Computed values

Sc8RuAg2 (C2/m) by DFT (r2SCAN) → number of 3d electrons per scandium atom in filled states 1.9, EF-referenced center of mass of the occupied Sc 3d partial DOS -1.25 eV, number of 4d electrons per ruthenium atom in filled states 7.5, EF-referenced center of mass of the occupied Ru 4d partial DOS -2.32 eV, number of 4d electrons per silver atom in filled states 9.7, EF-referenced center of mass of the occupied Ag 4d partial DOS -5.40 eV